Crystal & Symmetry & Case & Method & Calculated band gap [eV] \\
\hline
AlBN$_{2}$ & P3m1, no. 156 & -2% biaxial strain in the (0001) plane & DFT (LDA) & 3.8 \\